DFT results

When a vacancy on the zirconium sublattice (V_Zr) in ZrSi₂ (#63) is calculated with r²SCAN + transition-state theory with r²SCAN vibrations (remark: this method missed its lab check on diffusion in compounds; a lower path may exist), the base-10 logarithm of the c-axis defect diffusivity in cm²/s at 300 °C is -44.3.

We ran transition-state theory on r²SCAN+rVV10 on the reaction SiH4(g) → SiH3* + H* (dissociative adsorption; SiH3 goes to the Ge atom and H to the Si atom) at two neighbouring rebonded atoms at a step's foot (bare Si and bare Ge) on otherwise H-passivated Si(001)-2×1 surface with rebonded SB steps (surface cell area 4.73 nm²) (remark: this method missed its lab check on barriers) and found that its log10 of the gas-surface reaction rate in s⁻¹ per free site at a reactant gas pressure of 1 Torr and 400 °C is 4.4, its log10 of the gas-surface reaction rate in s⁻¹ per free site at a reactant gas pressure of 1 Torr and 600 °C is 4.2, its log10 of the gas-surface reaction rate in s⁻¹ per free site at a reactant gas pressure of 1 Torr and 800 °C is 4.1, its log10 of the gas-surface reaction rate in s⁻¹ per free site at a reactant gas pressure of 1 Torr and 1000 °C is 4.0, its log10 of the rate constant in s⁻¹ from the adsorbed state at 400 °C is 11.5 and its log10 of the rate constant in s⁻¹ from the adsorbed state at 600 °C is 11.6.

We ran HSE06 on r²SCAN geometries on an In atom (bonded to 5 O; 3.46 Å from the defect) at interstitial H (charge -1; as a hydroxyl; nearest metals Zn at 2.6 Å, Zn at 2.7 Å, In at 2.7 Å, Ga at 3.1 Å and Ga at 3.3 Å) in amorphous InGaZnO4 (remark: such values missed their lab check, which had only other elements; a learned potential made the glass; metals trap two of the electrons, and in HSE06 such forms are almost never as stable as charge +1; includes a lasting rearrangement of the glass) and found that its ¹¹⁵In quadrupolar coupling constant C_Q is -269 MHz.

When the gas-phase dissociative electron attachment e⁻ + PdH(acac) → PdH⁻ + acac (acac: acetylacetonato) is calculated with r²SCAN-D4//ωB97X-D3(BJ) (remark: not checked against measurements), the thermochemical onset at 0 K is 1.49 eV.

When the TS for the abstraction SiH₂Cl₂ + NH₂ → SiHCl₂ + NH₃ in the gas phase (doublet PES) is calculated with ωB97X-D3(BJ), the absolute value of the imaginary frequency is 999 cm⁻¹, the length of the additional Si-N bond between the two reactants is 3.01 Å, the MBO of the extra Si–N bond between the two reactants is 0.14, the sum of Hirshfeld atomic charges Σq over the fragment from reactant 1 is 0.02 e and the Nα − Nβ on the first reactant fragment is 0.32.

We ran RPBE//r²SCAN+rVV10 on the reaction GeH4(g) → GeH3* + H* (dissociative adsorption) at two neighbouring rebonded atoms at a step's foot (bare Si and bare Si) on clean Si(001)-2x1, rebonded SB-stepped (surface cell area 4.73 nm²) (remark: r2SCAN+rVV10 missed its lab check on barriers; the steps were kept buckled, though a level form with spins is lower in some methods) and found that its relative energy of the transition state (zero = separated reactants) is 0.07 eV.

When substitutional Sb at the Co site 0.1 Å below the Co/Si-terminated CoSi(100) surface (Sb moves off-site on relaxation) is calculated with RPBE on rescaled rev-vdW-DF2 geometries (remark: the same calculation in rev-vdW-DF2 missed its lab check on pure metals; metastable, as the impurity lies lower away from the site; reference state: metastable, as a structure with a displaced host atom lies over 1 eV lower), the segregation energy relative to the equivalent site 4.3 Å below the surface (negative if this site is favored) is -5.04 eV.

When the reaction Hf(NH)Cl* → Hf(NH)* + Cl* on Hf/N-terminated HfN(100) is calculated with harmonic transition-state theory on r²SCAN+rVV10//rev-vdW-DF2 (remark: the same calculation in rev-vdW-DF2 missed its lab check on barriers; the program warned about an electronic state), the log10 of the forward rate constant in s⁻¹ at 200 °C is 1.5, the log10 of the forward rate constant in s⁻¹ at 300 °C is 3.5, the log10 of the forward rate constant in s⁻¹ at 400 °C is 4.9 and the log10(k_rev/s⁻¹) at 300 °C, per site at unit coverages is 10.4.

When the gas-phase reaction AlBr3 + H2S → AlBr2(SH) + HBr is calculated with r²SCAN-D4//PBE0-D3(BJ) (remark: not checked against measurements), the ΔH(298 K) of reaction is 39.3 kJ mol⁻¹.

We ran binary-encounter-Bethe (BEB) theory on Hartree-Fock orbitals with an ωB97M-V threshold on gaseous RuMeF3 (name: trifluoro(methyl)ruthenium) (remark: not checked against measurements; Hartree-Fock's electronic state may differ from DFT's; a ground state's spin is unsure) and found that its total electron-impact ionization cross section at 12 eV is 0.0569 Å², its total electron-impact ionization cross section at 15 eV is 0.213 Å², its total electron-impact ionization cross section at 20 eV is 1.42 Å², its total electron-impact ionization cross section at 30 eV is 4.40 Å², its total electron-impact ionization cross section at 50 eV is 7.55 Å² and its total electron-impact ionization cross section at 70 eV is 8.80 Å².

We ran r²SCAN+rVV10 on the reaction O-H* + Mo(MeCp)(CO)2(NO) → O-Mo(CO)2(NO)* + MeCpH (Mo(MeCp)(CO)2(NO) = dicarbonyl(methylcyclopentadienyl)(nitrosyl)molybdenum) at a full inhibitor layer of acetic acid (bound by AcOH + OH* → C2H3O2* + H2O; 5.4 per nm²), less one molecule per cell, on a-Al₂O₃ with an OH site density of 7.2 sites/nm² (1.11 nm² surface unit cell) (remark: an unconfirmed saddle; one patch of a glass that a learned potential made; the reference layer relaxed to a lower form; the slab has a lower form) and found that its d(H–C) of the reacting pair at the TS is 1.38 Å, its d(Mo–O) of the reacting pair at the TS is 2.15 Å, its d(O–H) of the reacting pair at the TS is 1.27 Å, its shortest reacting Mo–C bond distance in the transition-state structure, of 5 is 2.54 Å and its transition-state Mo···C separation, maximum of 5 reacting pairs is 3.85 Å.

When an R-type MoSe₂ homobilayer with AbA AbA stacking (under -2% biaxial strain, stacking listed bottom to top, anions in uppercase) is calculated with r²SCAN+rVV10 (remark: not checked against measurements), the total energy referenced to the AbA BcB-stacked structure is 66.22 meV per unit cell and the interlayer distance between facing atomic planes is 3.864 Å.

When 2-atom W cluster on the Ru(0001) surface (energetically preferred flat adsorption geometry) is calculated with r²SCAN+rVV10, the shortest W-W internuclear distance in the cluster is 2.94 Å, the distance to the nearest surface Ru atom is 2.30 Å, the Bader net charge on the supported cluster (positive = electron-deficient) is 0.89 e, the total Hirshfeld spin moment of the cluster is 0.0 μ_B and the adhesion energy from a single-point free-cluster reference at the supported geometry (positive if bound) is 11.63 eV.

We ran r²SCAN+rVV10 on bis(cyclopentadienyl)ruthenium adsorbed on bare Cu(111) (0.88 nm² cell) and found that its adsorption-induced change in cell dipole moment, positive with the positive end outward is 0.49 e Å, its ΔΦ_ads is -1.00 eV, its ZPE correction to the adsorption energy is 0.00 eV and its harmonic adsorption entropy at 250 °C and 1 bar is -151 J/(mol K).

When a freestanding (110)-oriented monoclinic HfO₂ (P21/c) thin film with a thickness of 8 cation layers (with 3 adsorbed HCl per face in a 38 Å² surface unit cell) is calculated with r²SCAN+rVV10 (remark: not checked against measurements), the E_surf (mean of both faces, relative to the crystal and free HCl at 0 K) is -0.16 J m⁻², the E_form from bulk monoclinic P21/c and free molecular HCl at 0 K is -47.5 meV per cation and the average adsorption energy E_ads per HCl molecule, referenced to the clean slab (negative if favourable) is -1.624 eV.

We ran HSE06 on r²SCAN geometries on an extra In atom in amorphous SiOₓ with x = 1.5 (q = +1, mean over supercells) (remark: not checked against measurements; the glass is a bond-switching model) and found that its barrier to diffuse 10 Å from its lowest-energy site is 1.50 eV.

When the gas-phase ligand exchange Ni(CH2CHCH2)Cp + SiH3N(CH3)2 → Ni(N(CH3)2)Cp + SiH3CH2CHCH2 is calculated with PW6B95-D3(BJ)//ωB97X-D3(BJ) (remark: not checked against measurements), the molar reaction enthalpy ΔrH at T = 298 K is 84.7 kJ mol⁻¹.

When CH₃CH adsorbed on the Co(0001) surface is calculated with rev-vdW-DF2, the minimum adsorbate–surface C–Co distance is 1.95 Å, the minimum adsorbate–surface H–Co distance is 1.65 Å, the longest C-H bond length in the adsorbate is 1.21 Å and the intra-adsorbate C–C bond length is 1.52 Å.

We ran HSE06+D3(BJ)//r²SCAN+rVV10 on a cluster of 4 Co atoms on the clean β-Si₃N₄(0001) surface (putative global minimum, unreacted with the surface) (remark: the same calculation in r2SCAN+rVV10 missed its lab check; the program warned about an electronic state; the surface is metastable, as it has a lower form) and found that its island binding energy per atom with respect to well-separated adatoms (> 0 if bound) is -0.09 eV, its cohesive energy per atom of the adsorbed cluster, including its bonding to the surface, vs. free atoms (positive = bound) is 3.91 eV and its energy to split into supported clusters of 2 and 2 atoms is 0.73 eV.

We ran RPBE on PBEsol geometries on Mo-site Sc impurity at the mixed dislocation (b = 1/2⟨111⟩, character angle 71°) in Mo (#229) (Burgers vector b = 1/2⟨111⟩, ξ = ⟨111⟩, glide on (110), linear defect density of 1 per 8.1 Å) (remark: the same calculation in r2SCAN missed its lab check in other metals) and found that its Eb to the dislocation, positive if attractive is 0.68 eV.

We ran LDA on r²SCAN+rVV10 geometries on a free-standing (-111) film of 6 cation layers cut from monoclinic (P21/c) HfO2 (bare, doped with 2 Nd for Hf and 1 O vacancy per 44 Å² cell, dopants in the outermost cation layer) (remark: not checked against measurements) and found that its solution energy (taking up hexagonal Nd2O3 and giving off monoclinic HfO2) is -0.565 eV per Nd and its doping-induced change in the vacuum level difference (dopant-side surface minus opposite surface) is -1.38 eV.

We ran LDA on ZrO₂ (Pca2₁) doped with Ce at 9.38% of the cation sublattice (mechanically free, single Zr₂₉Ce₃O₆₄ SQS, monodomain, long axis as 1, polarization as 3, sign of P taken from the fluorite reference) (remark: not checked against measurements) and found that its elastic modulus C11 is 382 GPa, its elastic modulus C22 is 388 GPa, its elastic modulus C33 is 374 GPa, its elastic modulus C23 is 140 GPa, its elastic modulus C13 is 135 GPa and its elastic modulus C12 is 163 GPa.

We ran rev-vdW-DF2 on substitutional C on the Se site in a freestanding puckered SnSe monolayer (remark: one charge is never the lowest in HSE06 (negative U); an unsure charge correction; such values missed their lab check) and found that its (1-/2-) charge transition level above the VBM is 0.65 eV, its (1-/2-) charge transition level below the CBM is 0.37 eV and its vacuum-referenced (-1/-2) charge transition level is -3.89 eV.

When an uncharged 180° domain wall in a CuInP2S6-type monolayer of CuInP2Se6 (started between two rows of mobile ions, two walls per 4 cells) is calculated with LDA (remark: not checked against measurements; the wall may be at a saddle, and functionals differ widely), the DW energy EDW (negative if the striped state is preferred) is -12.46 meV/Å, the wall width (from the steepest gradient between rows) is 6.9 Å and the polar displacement ratio u_max/u0 (peak between walls over uniform layer) is 1.05.

We ran HSE on an O vacancy near the interface of amorphous HfO2 on amorphous InGa3Zn2O8 (4.1 Å into the amorphous InGa3Zn2O8 from interface 1, at a site bonded to 1 Ga + 2 In) (remark: one site in one model; a metastable level; the glass itself may hold the carrier; this method missed its lab check; includes rebonding) and found that its vertical transition level relative to the a-InGa₃Zn₂O₈ valence band maximum, q = +1 → 0 is 3.61 eV, its Franck-Condon shift in the final state of the +1 → 0 charge transition is 0.86 eV, its vertical transition level relative to the a-InGa₃Zn₂O₈ valence band maximum, q = 0 → +1 is 1.19 eV, its Franck-Condon shift in the final state of the 0 → +1 charge transition is 1.55 eV and its 1D configuration coordinate offset ΔQ, charge states +1/0 is 12.1 amu^½ Å.

We ran r²SCAN+rVV10 on the band of the antisymmetric C-H stretch of CH3 bonded to N (the lower in wavenumber of 2 such; one mode per cell) at the reacting site after the step N-H* + Hf(NEtMe)4 → N-Hf(NEtMe)3* + HNEtMe on AlN(101̄0) fully covered with Al–NH₂ and N–H groups (one adsorbate per top-layer Al or N) (0.9 nm² supercell) (remark: noisy force constants; the product may have lower forms) and found that its harmonic frequency ω is 2949 cm⁻¹, its 0→1 transition wavenumber (Morse oscillator estimate) is 2819 cm⁻¹ and its harmonic band position after H → D exchange is 2180 cm⁻¹.

When the Sn–O bond-breaking reaction of HBr with the Sn(CH₃)(OH)₂-OSn(OH)₂CH₃ cluster (Sn-oxo photoresist model) in water (route starting with metal binding of the new group, in 1 M pre-associated etchant with 3 extra explicit solvent waters) is calculated with ωB97M-V/SMD//B3LYP-D4 (remark: this method missed its lab check; no saddle was found, so a constrained structure stands in for it; includes the metal's uptake of water; the metal may hold too few waters; forms with a further bridge, which can be much lower, were left out), the Gibbs free energy change ΔG on going from the separated reactants to the second TS (Sn–O scission) at 25 °C is -19.1 kJ mol⁻¹.

When Mo in place of one W atom 1.5 Å below the W(100) surface is calculated with rev-vdW-DF2 (remark: this method missed its lab check on pure metals), the E_sub (Mo replacing W, solid Mo and W as references) is -0.04 eV and the segregation energy relative to the equivalent site 4.6 Å below the surface (negative if this site is favored) is 0.00 eV.

When a sulfur–vacancy defect pair (S_O–V_O) in α-quartz SiO₂ (#154) (total magnetic moment 1 μB for q = +1 and 0 μB for q = 0, metastable configuration at q = 0) is calculated with r²SCAN (remark: one charge is never the lowest (negative U)), the mass-weighted lattice relaxation ΔQ between the +1 and 0 charge states is 2.68 amu^½ Å and the peak atomic displacement for the +1/0 charge-state pair is 0.38 Å.

When the C54 TiSi2(001) / 3 atomic planes of Ta-terminated rock-salt TaN(111) / bcc Mo(110) junction (listed from the bottom up, matched at 6:14:16 surface cells, strained by up to 2.5%, each crystal's close-packed rows turned from the last one's by 18° then 0°, with a the shortest axis and c the longest) is calculated with r²SCAN + Landauer transport (remark: this method missed its lab check on sharp joins of pure metals; an idealized interface), the area-normalized resistance is 2.61 fΩ m², the average reflection probability for electrons incident from the lower TiSi₂ is 53.4 %, the average electron reflection coefficient, incident from the top Mo is 77.8 % and the Landauer conductance divided by cross-sectional area is 0.2514 ×10¹⁵ S/m².

When the wet-chemical oxidation of SiGe by aqueous H₂O₂ as modeled at the Si-Si bond of the SiH(GeH₃)₂-SiH₃ cluster (+3 explicit H2O, 1 M etchant, 1-step oxidation) is calculated with B3LYP-D4/C-PCM (remark: this method missed its lab check), the free-energy increase ΔG at 25 °C between the two states identified by ωB97M-V as setting the barrier is 132.7 kJ mol⁻¹.

We ran r²SCAN+rVV10 on one W atom on a free-standing trigonal-prismatic (1H) MoS₂ monolayer with two adjacent S top-bottom pairs missing (remark: this method missed its lab check) and found that its E_ads at the most favorable site, referenced to the isolated atom, positive for binding is 6.55 eV, its relative energy of the permeation transition state (reference: isolated atom) is -4.46 eV, its adsorption energy at the most stable site relative to bulk W, negative if more stable than the bulk is 1.81 eV, its transition-state energy for passing through the sheet, relative to bulk W is 3.90 eV, its ΔE_min (ref. adatom on pristine sheet) is -4.62 eV and its ΔETS for passing through the sheet (ref. adatom on pristine sheet) is -2.53 eV.